Simulation summary

- BaCu3InS4 (Ama2, no. 40): PBEsol median energy of the optical transitions 4.329 eV
- K2PbCl4 (C2/m, no. 12): PBEsol energy of formation -1.63 eV/atom
- CrCo4Ga3 (P4/mmm, no. 123): PET-OMat-S (machine-learned potential) elastic constant C44 108.2 GPa, Poisson's ratio (Hill average) 0.313, longitudinal speed of sound in a polycrystal 5.660 km/s, transverse speed of sound in a polycrystal 2.951 km/s, elastic Debye temperature 430.6 K
- Ti3Nb3Pt2 (R32, no. 155): LDA energy of formation -0.60 eV/atom